DFT results

formula, symmetry, case, functional, remark, ΔE_sub [eV]
hexagonal WSi2, P6222, "Mn dopant on a W site, 1 in 9", r2SCAN+rVV10, -, 0.60
Ba2SrZr2SnO9, Cmmm, "N dopant on an O site (site 2 of 4), 1 in 18", r2SCAN+rVV10, doubtful: it includes the strain energy of another functional's geometry, 5.28
CsHgSb, P63/mmc, "Te dopant on a Sb site, 1 in 8", WC, -, -0.42
C, Fd-3m, "Al substituting for C, 1 in 54", BLYP, doubtful: it includes the strain energy of another functional's geometry, 6.67
CaZnO2, P3m1, "Cu dopant on a Ca site (site 1 of 3), 1 in 12", MACE-MPA-0 (machine-learned potential), -, 4.86
GaAlO3, R-3, "Si substituting for Ga, 1 in 8", AM05, doubtful: it includes the strain energy of another functional's geometry, 0.92
MoSiC2, P3m1, "N dopant on a C site (next to 4 Mo), 1 in 16", LDA, -, -2.17
CuPt-ordered In0.5Ga0.5As, R3m, "Pb dopant on an In site, 1 in 7", RPBE, doubtful: it includes the strain energy of another functional's geometry, 1.09
MnAl2Te4, Fmm2, "Ag dopant on a Mn site, 1 in 4", PBEsol, -, -0.05
PtNiAl3, Cm, "Si dopant on an Al site (next to 6 Al, 2 Ni and 3 Pt), under -0.5% of biaxial strain in the (11-20) plane, 1 in 18", PET-OMat-S (machine-learned potential), -, 0.52
rock-salt TiN, Fm-3m, "In dopant on a Ti site, 1 in 16", MACE-MPA-0 (machine-learned potential), -, 5.41
ordered MoSe1.5Te0.5, P3m1, "As dopant on a Se site (site 2 of 3), under -1.5% of biaxial strain in the (0001) plane, 1 in 27", LDA, doubtful: it includes the strain energy of another functional's geometry, 1.31